DFT results

compound & case & functional & remark & ⁶⁷Zn quadrupole coupling C_Q (eQV_zz/h) [MHz] \\
\hline
amorphous InGaZnO4 (cooled at 3 K/ps) & Zn atom (bonded to 4 O at 2.00 to 2.06 Å), defect-free, quenched sample 4 & r²SCAN with semicore states & such values missed their lab check; a learned potential made the glass & 10.5 \\